Crystal; Space group; Case; Method; Remark; WF [eV]; experiment
half-Heusler MnRhSb; -; (110) slab, 4.2 Å film; WC; -; 4.33; -
MgSn₂Sb₂; Cmc2₁; (100) slab, 9.5 Å film; HSE; doubtful: this k-mesh is coarse for a metal; 4.01; -
VTe4; P4/nbm; sheet, 1 layer; HSE06+D3(BJ); -; 5.17; -
Ta₃Mo; I4/mmm; (100) slab, 11.5 Å film; HSE; -; 4.83; -
BaSr2Mg2In2; R-3m; (11-20) surface, 13.0 Å film; SG4; -; 3.03; -
NiSnBi; -; (11-20) slab, about 8 Å thick (on the ordered crystal's own axes); HSE; -; 4.42; -
CrSi; P4/nmm; (101) surface, 10.3 Å film; HSE; -; 4.87; CrSi (P213): work function 3.47 eV (298 K)
YPo; Fm-3m; (10-10) slab, 7.6 Å film; HSE; -; 3.57; -
TaCu₂; P6/mmm; (11-20) slab, 4.2 Å film; GGA-PBEsol; -; 4.78; -
MnFe₆Al₅; -; (010) slab, about 12 Å thick ({110} on the underlying cubic axes), with Mg for the outermost Al; GGA-PBEsol; -; 3.71; -
Ti₂Pt₃Cu₃; R32; (10-10) slab, 8.1 Å film; HSE12s; -; 4.39; -
MgLaY; I4mm; (100) slab, 3.7 Å film; r²SCAN; -; 3.02; -
Hf₂Co₂Zn; Immm; (100) slab, 8.0 Å film; HSE12; -; 4.32; -
HfFe4Ge2; P42/mnm; (100) surface, 3.5 Å film; HSE12s; doubtful; 4.29; -
Y₅SnSe₄; I4/m; (100) slab, 18.3 Å film; DFT-LDA; -; 3.26; -
NbW2Mo8; C2/m; (100) surface, 16.8 Å film; GGA-PBEsol; -; 4.12; -
UGe₃; Pm-3m; (111) slab, 7.2 Å film; r²SCAN; -; 4.13; -
ScHf₃Pt₂; -; (110) slab, about 8 Å thick (on the ordered crystal's own axes), with Ti for the outermost Sc; GGA-PBEsol; -; 3.69; -
LaCuIn; P-62m; (10-10) surface, 12.9 Å film; BEEF-vdW; -; 3.04; -
Zr₂CrZn; P4/mmm; (110) slab, 4.6 Å film; GGA-PBEsol; -; 4.02; -
Ta₃W₂Mo; P2/m; (100) slab, 11.2 Å film; HSE; -; 3.82; -
ScInAl; -; (11-20) slab, about 14 Å thick, with Cd for the outermost Al; HISS; -; 4.44; -
Cu₅Ge; Cmmm; (100) slab, 7.3 Å film; r²SCAN; -; 4.62; -
Hf2Mo3Si4; P21/c; (100) surface, 12.5 Å film; WC; -; 4.87; -
HfSnS₂; R-3m; (10-10) slab, 10.0 Å film; GGA-PBEsol; -; 4.43; -
CuNb₂O₆ (copper(II) niobate); -; (100) slab, about 11 Å thick (on the ordered crystal's own axes); GGA-PBEsol; "not the ground state; doubtful: the run may have ended in a false, metastable or unconverged electronic or spin state"; 5.77; -
Mo₄Cr; I4/m; (110) slab, 9.7 Å film; r2SCAN+rVV10; -; 4.11; -
NbTi₂C₃; P-3m1; (11-20) slab, 9.2 Å film; r2SCAN+SOC; -; 3.83; -
Ti₅O₂; -; (001) slab, about 8 Å thick; HISS; -; 2.94; -
TaW₂Mo₂; R-3m; (0001) slab, 13.7 Å film; GGA-PBEsol; -; 4.11; -
NiHfAs2; -; (001) film, about 13 Å thick (on the ordered crystal's own axes); r²SCAN; -; 4.74; -
ScHfNi; -; (001) slab, about 8 Å thick (on the ordered crystal's own axes), with Ti for the outermost Sc; r²SCAN; doubtful; 3.62; -